CuAu-ordered In0.5Al0.5As / DFT-r2SCAN / mass per unit volume 4.75 g/cm^3 / energy above the lowest-energy combination of other phases 14 meV atom⁻¹
cubic Laves phase HfW2 / DFT-PBEsol / mass per unit volume 16.90 g/cm^3 / energy above the lowest-energy combination of other phases -155 meV atom⁻¹ / density of states at the Fermi energy 0.41 per eV per atom [observed: density = 17.03 g/cm³ (Cu2Mg type)]
hexagonal NbVC2 [P6_3/mmc] / DFT-r2SCAN / mass per unit volume 6.91 g/cm^3 / energy above the lowest-energy combination of other phases 111 meV atom⁻¹ / cohesion energy 7.10 eV per atom / density of states at the Fermi energy 0.29 per eV per atom
cubic RhBi3 [Im-3] / r2SCAN+rVV10 / mass per unit volume 10.77 g/cm^3 / cohesion energy 3.54 eV per atom / density of states at the Fermi energy 0.06 per eV per atom [observed: RhBi3 (β): density = 11 g/cm³ (metastable phase, X-ray)]
Zr3Ti3Mo4Te3Se7S10 [P3] / r2SCAN+rVV10 / mass per unit volume 5.00 g/cm^3 / cohesion energy 4.99 eV per atom / density of states at the Fermi energy 0.114 per eV per atom
ZnAlIO6 [P-31c] / DFT-r2SCAN / mass per unit volume 5.52 g/cm^3 / energy above the lowest-energy combination of other phases 17 meV atom⁻¹ / cohesion energy 4.02 eV per atom
trigonal Tl3Si26 [P-3m1] / r2SCAN+rVV10 / mass per unit volume 3.63 g/cm^3 / energy above the lowest-energy combination of other phases 45 meV atom⁻¹ / density of states at the Fermi energy 0.07 per eV per atom
tetragonal Sr5ZnSn2N2 [P4/mmm] / DFT-r2SCAN / mass per unit volume 4.85 g/cm^3 / energy above the lowest-energy combination of other phases 37 meV atom⁻¹ / cohesion energy 3.38 eV per atom / density of states at the Fermi energy 0.28 per eV per atom
rhombohedral SrHf2Ta2N5 [R-3m] / DFT-r2SCAN / mass per unit volume 12.00 g/cm^3 / energy above the lowest-energy combination of other phases 169 meV atom⁻¹ / cohesion energy 6.85 eV per atom / density of states at the Fermi energy 0.32 per eV per atom
Na4Mg3CdH12 [P21/c] / DFT-r2SCAN / mass per unit volume 2.13 g/cm^3 / energy above the lowest-energy combination of other phases 31 meV atom⁻¹ / cohesion energy 2.15 eV per atom
Hf2Ta2O9 [Ima2] / DFT-r2SCAN / mass per unit volume 10.62 g/cm^3 / energy above the lowest-energy combination of other phases 29 meV atom⁻¹ / cohesion energy 7.56 eV per atom
orthorhombic La2Ir2O7 [Cmc2_1] / DFT-r2SCAN / mass per unit volume 8.98 g/cm^3 / energy above the lowest-energy combination of other phases 114 meV atom⁻¹ / cohesion energy 5.93 eV per atom / density of states at the Fermi energy 0.30 per eV per atom